Simulation summary

Task: estimate the DFT (r2SCAN) result for the As_Si–N_O center in α-quartz silica (P3_221) (charge 0) (remark: such values missed their lab check).
Answer: O 1s initial-state CLS (binding-energy scale, perfect-crystal reference) of one atom at a distance of 3.2 Å from the defect centre 0.09 eV, O 1s initial-state CLS (binding-energy scale, perfect-crystal reference) of one atom at a distance of 3.3 Å from the defect centre -0.27 eV, O 1s initial-state CLS (binding-energy scale, perfect-crystal reference) of one atom at a distance of 3.4 Å from the defect centre -0.30 eV, Si 2p initial-state CLS (binding-energy scale, perfect-crystal reference) of one atom at a distance of 3.5 Å from the defect centre 0.23 eV, Si 2p initial-state CLS (binding-energy scale, perfect-crystal reference) of one atom at a distance of 3.6 Å from the defect centre 0.26 eV and O 1s initial-state CLS (binding-energy scale, perfect-crystal reference) of one atom at a distance of 3.7 Å from the defect centre -0.11 eV

Q: What does DFT (r2SCAN) give for interstitial Hf in monoclinic HfO2 (P21/c) (charge +2) (remark: such values missed their lab check)?
A: The O 1s BE shift vs. the defect-free crystal in the initial-state approximation (single atom 2.1 Å from the defect centre, 3rd highest in value of 3 environments at this distance) is 0.62 eV, the initial-state O 1s core-level binding energy shift relative to the pristine crystal for an atom 2.1 Å from the defect center (2nd highest value among 3 inequivalent site types at that distance) is 0.89 eV, the O 1s E_B(defective) − E_B(pristine), initial state only, 2-atom average for the highest-valued of 3 kinds of site at 2.1 Å from the defect centre is 0.98 eV, the O 1s initial-state CLS (binding-energy scale, perfect-crystal reference) of one atom at a distance of 2.2 Å from the defect centre is 0.67 eV, the O 1s initial-state CLS (binding-energy scale, perfect-crystal reference) of one atom at a distance of 2.4 Å from the defect centre is 0.59 eV and the O 1s initial-state CLS (binding-energy scale, perfect-crystal reference) of one atom at a distance of 2.5 Å from the defect centre is 0.77 eV.